ωB97X-D3(BJ) predicts that gaseous Ga(C5Me5)Me2⁺ (doublet, rearranged, cation of: dimethyl(pentamethylcyclopentadienyl)gallium) has a Hirshfeld charge on the Ga atom of 0.56 e and a Hirshfeld spin population on the Ga atom of 0.03.
harmonic transition-state theory on optB88-vdW//rev-vdW-DF2 gives Br atom transfer from adsorbed SiBrCl₃ to the Si-terminated C54-TiSi₂(111) surface, leaving SiCl₃* (remark: the same calculation in rev-vdW-DF2 missed its lab check on barriers) a log10 of the forward rate constant in s⁻¹ (200 °C) of 7.4, a log10 of the forward rate constant in s⁻¹ (300 °C) of 8.3, a log10 of the forward rate constant in s⁻¹ (400 °C) of 8.9, a log10 of the backward rate constant in s⁻¹ (300 °C, per site at unit coverages) of 0.6 and a log10 of the reaction probability per collision from the gas (300 °C) of -4.0.
spin-polarized r2SCAN+rVV10 on geometries relaxed without spin gives a short-circuited LaNiO₃(001)/Hf₀.₅Zr₀.₅O₂(001)/LaNiO₃(001) capacitor with a polar Pca2_1 film and NiO₂-terminated electrodes (8 cation planes thick, ordered alloy, cubic perovskite LaNiO3 strained to fit the film, abrupt single-domain model, polarization counted from cubic fluorite) (remark: the same calculation in r2SCAN+rVV10 missed its lab check; the electrode is strained by up to 6.2%; an electrode reconstructed; a band edge is near the Fermi level in r2SCAN+rVV10, so carriers may spill into the film; includes any change in the interface's bonding) a change in the electron barrier on polarization switching (pointing away from the electrode minus toward it) of 0.35 eV.
r2SCAN+rVV10 gives an adatom of O on free-standing monolayer ZrNCl (β) (remark: the same atoms are lower as another defect; not checked against measurements) a formation energy when neutral (from O2 gas) of 1.37 eV.
harmonic transition-state theory on RPBE//rev-vdW-DF2 gives the reaction dmap* + CH3OH* → Hdmap* + CH3O* on Ni(111) (Hdmap: 1-dimethylamino-2-propanol, dmap: 1-dimethylamino-2-propoxide) a log10 of the forward rate constant in s⁻¹ (200 °C, per site at unit coverages) of 7.0, a log10 of the forward rate constant in s⁻¹ (300 °C, per site at unit coverages) of 7.8, a log10 of the forward rate constant in s⁻¹ (400 °C, per site at unit coverages) of 8.4 and a log10 of the backward rate constant in s⁻¹ (300 °C, per site at unit coverages) of 8.6.
r2SCAN+rVV10 predicts that MoOCl4 adsorbed on a full inhibitor layer of butanal (bound by butanal → C4H7O* + ½ H2; 5.6 per nm²) on clean TiN(100) surface (1.78 nm² surface unit cell) (remark: the adsorbed precursor is ionized, so this holds only at about one per cell) has a shortest distance from the molecule's Cl to an inhibitor's H of 2.70 Å, a height of the precursor's Mo above the undisturbed layer's top heavy atom of 0.4 Å and a net Bader charge of the adsorbed molecule of -0.80 e.
HSE06 on r2SCAN geometries gives an Al atom dissolved interstitially in amorphous Y₂Si₂O₇ (charge state +3, averaged over cells) (remark: not checked against measurements; a learned potential made the glass; a lower path may be missing) a barrier to migrate 10 Å from its lowest site of 4.52 eV.
HSE06 gives SnAgLi₂ (F4̄3m) (crystal structure from r2SCAN) a mean Fermi velocity of 11.8 ×10⁵ m/s.
PBEsol on HSE06 geometries predicts that the (P_Si–V_C) defect complex in 4H-silicon carbide (4H polytype, charge +2, spin 1/2, on the quasi-cubic site of C and the quasi-cubic site of Si, about C3v symmetry, nucleus: C with 4 Si at 1.85 to 1.90 Å, 4.87 Å from the atom with the most spin, mean of 3 alike) has an isotropic ¹³C hyperfine coupling a of 11.6 MHz, an axial ¹³C hyperfine coupling b (A∥ = a + 2b) of 2.79 MHz and a net spin on the atom (in its Voronoi cell) of 0.028 electrons.
DD-RSH-CAM predicts that a Niᵢ center in 2H-molybdenum disulphide has a distance from the Ni atom to its nearest neighbour, S (charge +2) of 2.43 Å, a distance from the Ni atom to its nearest neighbour, S (charge +1) of 2.18 Å and a distance from the Ni atom to its nearest neighbour, S (charge 0) of 2.18 Å.
optB88-vdW//rev-vdW-DF2 gives the elementary step SiH₂Cl₂* → SiHCl₂* + H* on CoSi(100) (Co/Si termination, Cl precoverage 8.5 nm⁻²) (1.17 nm² surface supercell) (remark: not checked against measurements; the surface itself rearranges; it may split as it lands; the layer rearranges into a higher form than its reference, and a lower one may exist; the products may have a lower form, or attract) a reaction energy (each species adsorbed separately) of 1.34 eV.
HSE06 on r2SCAN+rVV10 geometries gives a free-standing (001) film of 8 cation layers cut from polar orthorhombic (Pca21) ZrO2 (polar axis c, with 1 × (OH⁻ added on the positive face and H⁺ added on the negative face) per 27 Å² cell) (remark: not checked against measurements; sensitive to the arrangement of H) a vacuum level at the polarization's positive face minus that at its negative face of 0.23 eV.
r2SCAN+rVV10//rev-vdW-DF2 gives MoOBr₃ adsorbate on the silicon-terminated (112) face of tetragonal-phase MoSi₂ (remark: the same calculation in rev-vdW-DF2 missed its lab check on binding energies; some starts fell apart, so it may be short-lived) a harmonic free energy of adsorption at 10 Pa (200 °C) of -2.48 eV, a harmonic free energy of adsorption at 10 Pa (300 °C) of -2.17 eV and a harmonic free energy of adsorption at 10 Pa (400 °C) of -1.86 eV.
transition-state theory on rev-vdW-DF2//r2SCAN+rVV10 (no better than guessing on published processes) predicts that the initial uptake of MoCl5 after the inhibitor pyrrole (100 Pa; a layer with a one-molecule gap in each cell wherever it stays) on bare Mo(110) as against amorphous SiO₂ with 4.1 × 10¹⁴ OH/cm² (at 10 Pa precursor) (remark: this method missed its lab check on sticking probabilities; first steps on ideal surfaces, not a film's selectivity; one patch of a glass that a learned potential made; the limits are for a further step that takes 1 s or no time; the slab has a lower form; this approach missed its lab check on selectivity; uptake on Mo(110) is rough; uptake on SiO2 is rough) has a lower limit of log10 of the uptake rate on Mo(110) over that on SiO2 (550 °C) of 1.6 and a upper limit of log10 of the uptake rate on Mo(110) over that on SiO2 (550 °C) of 2.8.
LAK on r2SCAN geometries gives the 24 Zn atoms in amorphous InGaZnO4 of low density (4.75 g/cm³) (defect-free, quenched sample 2) (remark: such values missed their lab check; a learned potential made the glass) a mean size of the quadrupole coupling C_Q of ⁶⁷Zn (over all) of 29.4 MHz, a mean size of the quadrupole coupling C_Q of ⁶⁷Zn (over the 4 bonded to 3 O) of 53.2 MHz and a mean size of the quadrupole coupling C_Q of ⁶⁷Zn (over the 18 bonded to 4 O) of 24.8 MHz.
HSE06 gives a Nb_Te center in paratellurite (tellurium dioxide) (remark: this method missed its lab check) a highest stable charge of 1 e and a lowest stable charge of -1 e.
dielectric-dependent range-separated hybrid r2SCAN predicts that Zn_Sn point defect in suspended monolayer 1T-SnSe₂ (remark: depends on the cell's size; the same atoms are lower as another defect; a charge is only barely stable; such values missed their lab check) has a transition level above valence band (+1/0) of 1.13 eV, a transition level below conduction band (+1/0) of 1.23 eV and a transition level relative to the vacuum level (+1/0) of -5.92 eV.
ωB97X-D3(BJ) predicts that gaseous Mn(CO) (name: carbonylmanganese) has a zero-point energy of 0.143 eV.
r2SCAN+rVV10//rev-vdW-DF2 gives H loss from cyclo[CH(SiH₂)CHCHCHCH]* to the surface, giving cyclo[CH(SiH)CHCHCHCH]* + H*, on Co/Si-terminated CoSi₂(110) (remark: not checked against measurements) a reaction energy (each species adsorbed separately) of -0.10 eV.
rev-vdW-DF2 gives Ir(acac)(CO)2 adsorbed on Ir(111) precovered with 6.2 CH3 per nm² (1.61 nm² cell, acac: acetylacetonate) a net Bader charge on the adsorbate of -0.27 e, a work function change on adsorption of -0.61 eV and a highest harmonic wavenumber of the adsorbate of 3115 cm-1.
r2SCAN+rVV10 predicts that the reaction SiHCl(g) + H* → SiH2Cl* (insertion in a surface bond) at a surface Si atom on H-Si(111) surface (1.15 nm² surface cell) has a change in the cell's outward dipole (at the transition state, from the surface before the step) of -0.19 e Å, a Hirshfeld charge of the reacting H atom (at the transition state) of -0.05 e and a change in the cell's outward dipole (with the products adsorbed, from the surface before the step) of -0.11 e Å.
harmonic transition-state theory on optB88-vdW//rev-vdW-DF2 predicts that CH₂CHCH(a) → CH₂CCH(a) + H(a) on the Cu(111) facet (remark: the same calculation in rev-vdW-DF2 missed its lab check on barriers) has a log10 of the forward rate constant in s⁻¹ (200 °C) of 1.4, a log10 of the forward rate constant in s⁻¹ (300 °C) of 3.5, a log10 of the forward rate constant in s⁻¹ (400 °C) of 5.0 and a log10 of the backward rate constant in s⁻¹ (300 °C, per site at unit coverages) of 5.4.
RPBE//r2SCAN+rVV10 gives the reaction Mg* + 2 Cl* + 2 Hacac(g) → Mg vacancy + Mg(acac)2(g) + 2 HCl(g) at a top Mg atom (originally bonded to 5 Cl) on (101̄4) surface of MgCl₂ (surface unit cell of 1.56 nm²) (remark: r2SCAN+rVV10 missed its lab check on which materials etch) an overall reaction energy per atom removed of 1.12 eV.
transition-state theory on r2SCAN+rVV10 gives the reaction Ti-O + H2O → Ti-OH + H-O of one molecule with one Ti-O bond in a-TiSi₂O₆ (at a 1.8 Å scissile bond chosen as representative, where the attacked titanium has 5 O ligands and the leaving oxygen binds 1 Si and 1 Ti at 123° to the bond) (remark: not checked against measurements; a learned potential made the glass; other bonds change too; includes the molecule's move from another atom, where it may react more easily; rough, as the saddle's unstable mode wasn't resolved; the attacked bond doesn't fully break; a higher saddle may lie on the way; no tunnelling or back reaction) a log10 of the prefactor in s⁻¹ (including the zero-point term, 25 °C) of 14.2, a log10 of the prefactor in s⁻¹ (including the zero-point term, 400 °C) of 13.7 and a log10 of the prefactor in s⁻¹ (including the zero-point term, 900 °C) of 13.5.
HSE06 gives the (C_O–Hᵢ) defect complex in monoclinic hafnia (charge 0, spin 1/2, on the O site with 3 Hf at a mean 2.08 Å, about C1 symmetry, nucleus: H with 1 C at 1.10 Å and 1 Hf at 2.24 Å, part of the defect, 1.1 Å from the atom with the most spin) (remark: this charge is never the stable one) a principal ¹H hyperfine value (smallest in size) of -5.43 MHz, a principal ¹H hyperfine value (middle in size) of -33.6 MHz and a principal ¹H hyperfine value (largest in size) of -67.7 MHz.
ωB97M-V/SMD//B3LYP-D4 with no outer waters gives [Au(SO₃)₂]³⁻ in aqueous solution (linear, singlet, ligand bound by 2 S; ligand, in any protonation state: sulfite) an intrinsic atomic orbital charge on Au of 0.12 e and a mean intrinsic atomic orbital charge per SO3 ligand of -1.56 e.
r2SCAN predicts that an In atom (bonded to 5 O at 2.08 to 2.23 Å) in amorphous InGaO_x (In/Ga = 1/1) (non-defective cell, melt-quench realization 2) (remark: such values missed their lab check, which had only other elements; a learned potential made the glass) has a quadrupole coupling C_Q of ¹¹⁵In of -225 MHz and a field-gradient asymmetry η of 0.57.
HSE06 predicts that one N atom replacing one O atom in amorphous In-Ga oxide (In:Ga atomic ratio 3:1) (site: O, original bonds: O–In 2.06 Å, O–In 2.07 Å, O–In 2.10 Å) (remark: a learned potential made the glass; not checked against measurements, and a related check on crystals missed; a single hole may be bound too weakly; one site in one model) has a transition level below conduction band (+1/0) of 0.40 eV, a transition level below conduction band (0/-1) of -0.29 eV, a transition level above valence band (+1/0) of 1.85 eV and a transition level above valence band (0/-1) of 2.54 eV.
PBEsol on rescaled r2SCAN geometries gives a free-standing 0.21 nm thick (110) film of RuAl (Pm-3m) (1 atomic layer) (remark: not checked against measurements) an excess energy over the bulk crystal (0 K) of 2.008 eV/atom and an excess energy per nominal surface area (0 K) of 2.57 J/m².
RPBE//r2SCAN+rVV10 gives the reaction Ga(CH3)* + 2 F* → Ga vacancy + GaF2(CH3)(g) at a top Ga atom (originally bonded to 6 F) on GaF3(01-12) at its sixfold site (2.01 nm² cell) (remark: not checked against measurements; a state may be metastable) a desorption energy of the etch product of 1.76 eV.
PBE0-D3(BJ)//ωB97X-D3(BJ) gives the gas-phase ion-pair formation e⁻ + Mo(C4H6)(CO)3 → Mo(C4H6)(CO)2⁻ + CO⁺ + e⁻ (ligand: butadiene) (remark: not checked against measurements) a thermochemical threshold energy at 0 K of 14.54 eV.
ωB97M-V//ωB97X-D3(BJ) gives gaseous IrCp(CO)(NH3) (name: ammine(carbonyl)(cyclopentadienyl)iridium) a change in the cation's energy on relaxing from the neutral's geometry of -0.23 eV.